Computed values

| Compound | Space group | Case | Functional | Remark | Result |
|---|---|---|---|---|---|
| CaBi2O6 | P-31m | -1% biaxial strain in the (0001) plane | r2SCAN | without LO-TO splitting | top optical phonon 585 cm-1 |
| Sc2Br4ICl | Cm | - | HSE06+D3 | - | density 3.631 g/cm³; mean distance to the nearest neighbour 2.622 Å; lattice constant a 6.764 Å; lattice constant b 11.73 Å; lattice constant c 7.019 Å; β of the conventional cell 110.0 ° |
| ScAl3O6 | P-6m2 | on the lattice of ScGa3O6 | HSE06 | - | theoretical band gap 4.2 eV |
| Hf4PdPt3Ge4 | P-43m | - | PBEsol | - | mean electron mass 0.83 m_e |
| LaAl3 | Pm-3m | - | vdW-DF2 | doubtful | density of states within about 0.2 eV of the Fermi level 0.579 states/eV per atom; mean Fermi velocity 5.026 10⁵ m/s |
| Zr2AuAl3 | R-3m | - | EAM (force field) | - | elastic constant C44 25.71 GPa; Poisson's ratio (Hill average) 0.392; longitudinal speed of sound in a polycrystal 4.712 km/s; transverse speed of sound in a polycrystal 1.988 km/s; elastic Debye temperature 251.1 K |
| MgHg4STe4 | I-4m2 | -1.5% biaxial strain in the (001) plane | B3PW91 | - | theoretical band gap 0.7 eV |
| In2GaP2Sb | I-4m2 | at 1 GPa | HSEsol | - | theoretical band gap 0.8 eV |
| Nb2FeNiSn2 | I-42d | - | r2SCAN | - | mean electron mass 0.82 m_e |
| PtSbTe | Pmn21 | - | HSE06 | - | volume 25 Å³/atom |
| Zr3S2Se4 | P-3m1 | -1% biaxial strain in the (0001) plane | rVV10 | without LO-TO splitting | top optical phonon 314 cm-1 |
| N4I3BrCl4 | P-1 | - | r²SCAN+D3(BJ) | - | energy of mixing from NBrCl and NICl in the P-1 structure 2.072 meV/atom |